DFT results

compound  symmetry  method  magnetisation [T]  spin polarisation at Fermi level [%]
Sc3MgCo  P21/m  DFT (r2SCAN)  0.14  37